trigonal Hg3P8 (No. 164) by r2SCAN+D4 => magnetization M 0.00 μ_B/atom
trigonal potassium aluminium molybdate (No. 164) by HSE06 => magnetization M 0.00 μ_B/atom
orthorhombic Ra2Ge (No. 62) by HSE06 => magnetization M 0.00 μ_B/atom
skutterudite Sn3Ir2Te3 by r2SCAN+rVV10 => magnetization M 0.00 μ_B/atom
hexagonal Ni6ZnSn (No. 187) by r2SCAN (remark: the magnetic order is undecided) => magnetization M 0.00 μ_B/atom
Ir2Si (Pnma) by r2SCAN => magnetization M 0.00 μ_B/atom
orthorhombic Mg5Rh6Ge (No. 71) by r2SCAN => magnetization M 0.00 μ_B/atom
A-type dipraseodymium trioxide by r2SCAN+rVV10 (remark: 4f moments left out) => magnetization M 0.00 μ_B/atom